Computed values

## orthorhombic MnFeAl3 (Cmcm)
PBEsol results
Fe2Al3–Mn2Al3 mixing energy (I4/mmm endmembers as reference): 18.48 meV per atom
isotropic Poisson ratio (VRH): 0.309
polycrystalline P-wave velocity: 6.949 km/s
isotropic aggregate V_S: 3.654 km/s
Θ_D (elastic): 525.4 K